Calculated properties

## Bi5Fe2O12 (C2/m)
Meep, on r²SCAN results
ER of the wire-grid polarizer (WGP) at 365 nm: 9.0 dB
TM transmittance of the wire-grid polarizer at 365 nm: 77 %

## Sc<sub>2</sub>SbS (Pnma)
r2SCAN results
shear modulus G: 52 GPa
elastic modulus (E): 130 GPa

## RbSH (P2<sub>1</sub>/m)
HSE06 results
computed E<sub>gap</sub>: 4.32 eV

## LaTaO4 (Cmc21)
r²SCAN+rVV10 results
max. AOFM for longitudinal acoustic waves: 1.41 10⁻¹⁵ s³/kg
largest Brillouin scattering figure of merit n⁷p²/ρv: 72.0 10⁻⁹ m² s/kg
orientation-averaged dn/dp: 2.54 10⁻³ per GPa
maximum stress-optic constant C: 3.67 per TPa

## wollastonite (CaSiO<sub>3</sub>) (P-1)
HSE06 results
computed E<sub>gap</sub>: 6.66 eV

## RbGeIO<sub>6</sub> (P312)
r²SCAN+rVV10 results
shear modulus G: 33 GPa
elastic modulus (E): 85 GPa

## Ba<sub>2</sub>HfTiO<sub>6</sub> (P4mm)
r2SCAN results
bulk modulus B<sub>0</sub>: 154 GPa

## Li<sub>2</sub>Sr<sub>3</sub>Nb<sub>4</sub>O<sub>13</sub> (I4/mmm)
r²SCAN+rVV10 results
net spin moment: 0.00 Bohr magnetons per atom

## Bi<sub>2</sub>GeO<sub>5</sub> (Cmc2<sub>1</sub>), wavelength: 193, thickness: 2000, diameter: 50, bias: 3, gap: HSE06, bands: semilocal, hole mobility: 15
AMSET (on r²SCAN's bands) results
remark: with an input set by hand
electron mobility in the photodiode: 18.8 cm2/V·s

## Zr<sub>2</sub>PtSi<sub>2</sub> (Immm)
r²SCAN, for the best-conducting or the mean polarisation results
remark: above a zero of ε1 at 2.20 eV that is too damped to count
lowest plasmon resonance energy (max-conductivity or avg. polarization): 18.54 eV

## ZnIn<sub>2</sub>SnAs<sub>4</sub> (I-42m)
r2SCAN results
computed E<sub>gap</sub>: 0.17 eV

## bcc Fe (Im-3m)
r²SCAN+DMFT at 600 K with a fixed double counting results
DMFT-calculated S²/ρ in the PM phase at 600 K: 0.0 μW/(cm K²)